1. FeCu3 (space group #139): SevenNet-l3i5 (machine-learned potential) E_f 0.15 eV atom⁻¹
2. CrV2CN2 (space group #69): r2SCAN (remark: doubtful: it includes the strain energy of another functional's geometry) E_f -0.75 eV atom⁻¹
3. CoPtGeSi3 (space group #160): MACE-MPA-0 (machine-learned potential) E_f -0.40 eV atom⁻¹
4. C6H4Te4 (space group #14): rVV10 E_f 0.43 eV atom⁻¹
5. YbZn2P2 (space group #164): r2SCAN E_f -0.86 eV atom⁻¹
6. BaCe4Y4 (space group #139): HSE06 E_f 0.22 eV atom⁻¹
7. TaW2Ti4V2 (space group #12): HSE06 (remark: doubtful: it includes the strain energy of another functional's geometry) E_f 0.04 eV atom⁻¹
8. TaTiW2Mo2 (space group #139): HSE06 E_f -0.10 eV atom⁻¹
9. Ga4AlN2As3 (space group #160): r2SCAN E_f -0.31 eV atom⁻¹
10. Pd4Ag2ZnHg (space group #123): optB86b-vdW E_f -0.21 eV atom⁻¹
11. Li3UO4 (space group #139): r2SCAN E_f -2.90 eV atom⁻¹
12. In2Al2NAs3 (space group #25): r2SCAN E_f -0.47 eV atom⁻¹
13. NaInGeS4 (space group #82): MACE-MPA-0+D3(BJ) (machine-learned potential) E_f -0.72 eV atom⁻¹
14. LaFeIrSn2 (space group I-4m2): PBEsol (remark: not the ground state) E_f -0.33 eV atom⁻¹
15. LaCo2Ga (space group #194): r2SCAN E_f -0.27 eV atom⁻¹
16. Ta2Ru4NiPt (space group #123): TM (remark: doubtful: it includes the strain energy of another functional's geometry) E_f -0.36 eV atom⁻¹
17. VO (space group R-3m), started as R-3m: HSE06 E_f -1.71 eV atom⁻¹ [experiment: VO (Fm-3m): formation enthalpy = -418.4 kJ/mol, or -2.168 eV/atom (298 K)]
18. H2Pb2O3 (space group P-3m1): RPA@r2SCAN (remark: doubtful: it includes the strain energy of another functional's geometry) E_f -0.98 eV atom⁻¹
19. SrPtO3 (space group #63): PBEsol E_f -1.64 eV atom⁻¹
20. Y4SnSiS2 (space group #119): PBEsol E_f -1.44 eV atom⁻¹
21. HfZrGa2 (space group C2): PBEsol E_f -0.63 eV atom⁻¹
22. orthorhombic perovskite SrRuO3: MACE-MPA-0 (machine-learned potential) E_f -1.93 eV atom⁻¹
23. MgAu2SiSe4 (space group #121): PBEsol E_f -0.35 eV atom⁻¹
24. CoAg3Sn4 (space group P-3m1): MACE-MPA-0 (machine-learned potential) E_f 0.04 eV atom⁻¹
25. BiAsTe3 (space group R3m): optB86b-vdW (remark: doubtful: it includes the strain energy of another functional's geometry) E_f -0.10 eV atom⁻¹
26. Mg7S5SeTe (space group #160): MACE-MPA-0 (machine-learned potential) E_f -1.28 eV atom⁻¹
27. Ag7Al (space group #69): r2SCAN E_f -0.02 eV atom⁻¹
28. Mg2Cd3S4Te (space group R3m): PBEsol E_f -0.79 eV atom⁻¹
29. Sc2Ni4SiGeC2 (space group #38): HSE06 E_f -0.41 eV atom⁻¹
30. In2ZnSiO4 (space group C2/m): r2SCAN E_f -1.76 eV atom⁻¹
31. HfTiS2Se2 (space group #8): rVV10 E_f -1.36 eV atom⁻¹
32. SrCaPt2O6 (space group #12): SevenNet-0 (machine-learned potential) E_f -1.57 eV atom⁻¹